DFT results

Cmcm Hf3AlN(021) on Fm-3m MgO(100) by r²SCAN+rVV10 -> shortest distance across 2.22 Å, interface dipole 2.53 eV
3C-Ag(110) deposited on orthorhombic CaB<sub>2</sub>O<sub>4</sub>(001) by r²SCAN+rVV10 -> shortest distance across 2.45 Å, interface dipole 1.07 eV
hexagonal WC(10-10) deposited on cubic InAs(110) by r²SCAN+rVV10 -> shortest distance across 1.98 Å, interface dipole 1.03 eV
cubic V<sub>3</sub>Si(100) deposited on cubic CaO(100) by r²SCAN+rVV10 -> shortest distance across 1.94 Å, interface dipole 2.34 eV